DFT results

| Crystal | System | Theory | Remark | Hole optical effective mass [mₑ] | Unscreened plasma frequency [eV] |
|---|---|---|---|---|---|
| In-doped Si (Fd-3m, 3.9×10²⁰ cm⁻³, 0.781 at.% substitutional In) | periodic array of neutral dopants, at the undoped r2SCAN lattice, no spin-orbit coupling | r²SCAN | the same calculation in HSE06 missed its lab check | 0.383 | 1.18 |
| AlAs (F-43m) with 6.25% of the Al atoms replaced by Be (1.4×10²¹ cm⁻³) | periodic array of neutral dopants, at the undoped r2SCAN lattice, no spin-orbit coupling | LAK on r2SCAN geometries | the same calculation in HSE06 missed its lab check | 0.587 | 1.79 |
| Zn-doped AlAs (F-43m, 6.8×10²⁰ cm⁻³, 3.12% of Al sites substituted) | periodic array of neutral dopants, at the undoped r2SCAN lattice, no spin-orbit coupling | r²SCAN | the same calculation in HSE06 missed its lab check | 0.555 | 1.30 |
| C-doped AlAs (F-43m, 6.8×10²⁰ cm⁻³, 3.12% of As sites substituted) | periodic array of neutral dopants, at the undoped r2SCAN lattice, no spin-orbit coupling | r²SCAN | the same calculation in HSE06 missed its lab check | 0.562 | 1.29 |
| Sn-doped GaAs (F-43m, 6.9×10²⁰ cm⁻³, 3.12% of As sites substituted) | periodic array of neutral dopants, at the undoped r2SCAN lattice, no spin-orbit coupling | r²SCAN | the same calculation in HSE06 missed its lab check; the mass is rough, as the band is strongly mixed | 0.404 | 1.53 |
| ZnSe (F-43m) with As on 6.25% of the Se sites (1.4×10²¹ cm⁻³) | periodic array of neutral dopants, at the undoped r2SCAN lattice, no spin-orbit coupling | r²SCAN | the same calculation in HSE06 missed its lab check; the mass is rough, as the band is strongly mixed | 0.697 | 1.65 |
| InAlP$_2$ (P-4m2) doped with zinc to 6.8×10²⁰ cm⁻³ (6.25% of the indium sites) | ordered alloy, periodic array of neutral dopants, at the undoped r2SCAN lattice, no spin-orbit coupling | TASK on r2SCAN geometries | the same calculation in HSE06 missed its lab check | 0.656 | 1.20 |
| γ-InSe in space group R3m with As on 3.12% of its Se sites, N(As) = 5.3×10²⁰ cm⁻³ | bulk layered crystal, periodic array of neutral dopants, site beside 3 In (in its layer's lower half, along z), at the undoped r2SCAN+rVV10 lattice, site symmetry 3m, no spin-orbit coupling | HSE06 on r2SCAN+rVV10 geometries | this method missed its lab check; another form is close in energy, and other methods may prefer it; the mass is rough, as the band is strongly mixed | 0.528 | 1.18 |